Calculations on a B-on-N substitution (B_N) (next to 4 Ti and 2 Zr) in HfZr2Ti3N6 (space group P2/m, No. 10) (substitution level 1/12) with r²SCAN yield a length of lattice vector a of 5.446 Å, a b-axis lattice constant of 3.145 Å, a unit-cell edge length c of 7.704 Å, an average distance from the dopant site to its 6 nearest neighbors of 2.214 Å and a ΔV_atom/V_atom of 1.443 %.